DFT results

Formula  Functional  Result
protonolysis reaction NbF5(g) + HI(g) → NbF4I(g) + HF(g)  ωB97X-D3(BJ)  entropy of the singlet transition state relative to the separated reactants at 298 K and 1 bar -138.2 J/(mol K); zero-point energy correction to the activation enthalpy from separated reactants (singlet pathway) -0.4 kJ mol⁻¹
SiO* decomposition to O* and Si* over the silicon-terminated (111) facet of C54 TiSi2  harmonic transition-state theory on RPBE//rev-vdW-DF2  log10 of the forward rate coefficient in s⁻¹ at 200 °C 8.8; log10 of the forward rate coefficient in s⁻¹ at 300 °C 9.5; log10 of the forward rate coefficient in s⁻¹ at 400 °C 10.1; common logarithm of the reaction probability per molecule striking the surface from the gas at 300 °C 0.0